First-principles data

We ran HSEsol on the (100) surface of GeSi5 (Imm2) (3.9 Å film, hydrogen-capped) and found that its valence band maximum below the vacuum level is 5.6 eV.
When rock-salt cesium fluoride (110) (film thickness 12.6 Å) is calculated with HSE06@PBE, the valence band maximum below the vacuum level is 6.8 eV.